Fe2SbSe3 (space group Pm, No. 6) | r2SCAN | number of electrons in occupied 3d states per Fe atom: 6.5 | occupied Fe 3d band center relative to the Fermi level: -3.21 eV | number of electrons in occupied 5s states per Sb atom: 1.8 | occupied Sb 5s band center relative to the Fermi level: -9.37 eV | number of electrons in occupied 5p states per Sb atom: 3.1 | occupied Sb 5p band center relative to the Fermi level: -3.46 eV